Relaxed structures from a DFT study of the aqueous oxidation of the Si-H bond of Si(SiH3)(OH)2-H (a cluster model of silicon) by H2SO5; 3 further explicit waters, its parts already together

They can include metastable forms and fragments. Learned potentials proposed many of the starting structures.

The reactants' complex (14 H, 10 O, 1 S and 2 Si atoms, singlet), relaxed in B3LYP-D4 in a continuum of water:
27
pbc="F F F"
O 0.331 0.518 1.772
Si 0.564 -1.143 1.6
O 0.069 -1.488 0.067
Si 2.841 -1.632 1.918
H -0.356 -1.867 2.504
O 1.561 2.211 -0.029
O 0.49 2.157 -0.986
S 0.921 1.256 -2.313
O -0.379 1.246 -2.977
O 1.35 -0.039 -1.802
O 1.956 1.983 -3.006
O -2.421 -1.823 -0.971
O -2.069 1.653 0.805
O -2.536 0.652 -1.49
H -1.518 -1.843 -0.567
H -1.242 1.264 1.169
H 3.077 -3.093 1.792
H 3.643 -0.918 0.889
H 3.277 -1.186 3.267
H -2.377 -2.406 -1.746
H 1.202 1.613 0.678
H 0.494 0.917 2.644
H -2.527 -0.378 -1.342
H -2.766 1.42 1.438
H 0.527 -1.025 -0.678
H -2.354 1.076 -0.561
H -1.758 0.873 -2.076

The products' complex (14 H, 10 O, 1 S and 2 Si atoms, singlet), relaxed in B3LYP-D4 in a continuum of water:
27
pbc="F F F"
O 2.194 -0.064 0.274
Si 1.412 1.373 0.568
O 2.059 1.925 1.972
Si 1.618 2.862 -1.23
H -0.799 0.859 0.074
O -0.154 0.957 0.832
O -1.204 -0.663 2.649
S -1.83 -1.962 1.973
O -2.507 -2.627 3.066
O -2.717 -1.5 0.905
O -0.698 -2.744 1.445
O -0.399 -1.255 -2.505
O -1.965 0.344 -0.987
O 0.872 -2.177 -0.532
H 3.156 -0.084 0.145
H 1.796 2.795 2.312
H 1.051 4.186 -0.865
H 0.882 2.325 -2.404
H 3.051 3.028 -1.587
H -0.772 -0.055 1.972
H -0.921 -1.919 -2.981
H 0.33 -1.84 -1.36
H -1.056 -0.643 -2.084
H -2.399 -0.299 -0.378
H -2.653 0.965 -1.274
H 0.221 -2.388 0.218
H 1.433 -1.4 -0.219

The reactants' complex (14 H, 10 O, 1 S and 2 Si atoms, singlet), relaxed in B3LYP-D4 in a continuum of water:
27
pbc="F F F"
O 1.475 0.16 -1.248
Si 2.239 -0.407 0.19
O 3.659 -1.065 -0.325
Si 2.497 1.431 1.627
H 1.473 -1.565 0.682
O -0.374 0.321 1.261
O -1.348 1.363 1.077
S -1.631 1.595 -0.537
O -2.572 2.685 -0.473
O -0.328 1.958 -1.108
O -2.128 0.335 -1.059
O -3.87 -1.447 0.222
O 1.032 -1.317 -3.174
O -1.858 -1.667 2.045
H 0.757 0.889 -1.208
H 4.383 -0.485 -0.611
H 2.196 1.005 3.016
H 3.913 1.882 1.562
H 1.616 2.552 1.228
H -4.671 -1.005 0.542
H 1.285 -0.478 -2.096
H 1.364 -0.935 -4.004
H -3.388 -0.762 -0.287
H -2.185 -1.519 2.946
H 0.074 -1.424 -3.302
H -0.951 -0.46 1.57
H -2.661 -1.638 1.464

An intermediate (14 H, 10 O, 1 S and 2 Si atoms, singlet), relaxed in B3LYP-D4 in a continuum of water:
27
pbc="F F F"
O 0.221 -3.097 0.997
Si 0.82 -0.992 0.043
O -0.28 -0.513 1.198
Si 2.942 -1.549 0.861
H 0.255 -1.712 -1.112
O 1.065 0.473 -0.888
O 1.73 1.47 -0.061
S 0.747 2.794 0.157
O 0.499 3.344 -1.155
O 1.589 3.564 1.039
O -0.467 2.258 0.792
O -2.505 1.404 -0.726
O -1.065 0.86 -2.76
O -2.909 -0.836 0.411
H 0.614 -3.903 0.624
H 0.285 -3.201 1.96
H 3.363 -2.852 0.283
H 2.886 -1.682 2.34
H 3.962 -0.528 0.509
H -1.999 1.189 -1.602
H -0.192 0.864 -2.316
H -0.397 0.46 1.256
H -1.815 1.82 -0.134
H -1.026 1.577 -3.414
H -2.747 0.499 -0.277
H -2.023 -0.902 0.838
H -3.552 -0.809 1.137
